Computed values

amorphous indium gallium zinc oxide with an atomic ratio of In:Ga:Zn = 10:1:1, O atom (bonded to 2 In, 1 Ga and 1 Zn at 1.91 to 2.16 Å), defect-free, quenched sample 5 by r2SCAN (remark: such values missed their lab check; a learned potential made the glass) -> ¹⁷O NMR quadrupolar coupling parameter C_Q 3.62 MHz, asymmetry η_Q of the quadrupole coupling tensor 0.42
amorphous Ga-Zn oxide (Ga:Zn = 1:5), O atom (bonded to 4 Zn at 1.94 to 2.06 Å) (the lower in coupling of 2 such), defect-free, quenched sample 4 by r2SCAN (remark: such values missed their lab check; a learned potential made the glass; the sign means little, as η is near 1) -> ¹⁷O NMR quadrupolar coupling parameter C_Q -2.93 MHz, asymmetry η_Q of the quadrupole coupling tensor 0.95
a-InGaO (In:Ga = 2:1), O atom (bonded to 2 In and 1 Ga at 1.92 to 2.15 Å), defect-free, quenched sample 5 by r2SCAN (remark: such values missed their lab check; a learned potential made the glass) -> ¹⁷O NMR quadrupolar coupling parameter C_Q 3.90 MHz, asymmetry η_Q of the quadrupole coupling tensor 0.34
a-InZnO (In:Zn = 5:1), O atom (bonded to 3 In at 2.08 to 2.14 Å), defect-free, quenched sample 5 by r2SCAN (remark: such values missed their lab check; a learned potential made the glass; the sign means little, as η is near 1) -> ¹⁷O NMR quadrupolar coupling parameter C_Q 4.28 MHz, asymmetry η_Q of the quadrupole coupling tensor 0.90